Nb2TaMo (C2/m); PBEsol; density of states within about 0.2 eV of the Fermi energy 1.111 states/eV per atom; average v$_F$ 5.433 10⁵ m/s; VRH shear modulus G 46.28 GPa; aggregate Young's modulus Y (VRH) 129.4 GPa; direction-averaged Drude plasma frequency 8.274 eV; orientationally averaged ρλ figure of merit 5.107 10⁻¹⁶ Ω m²